| formula | symmetry | method | remark | alloy formation enthalpy from the Pmmn parent compounds ScOCl and VOCl [meV per atom] |
|---|---|---|---|---|
| ScV3O4Cl4 | No. 42 | HSE12 | doubtful: it includes the strain energy of another functional's geometry | 6.614 |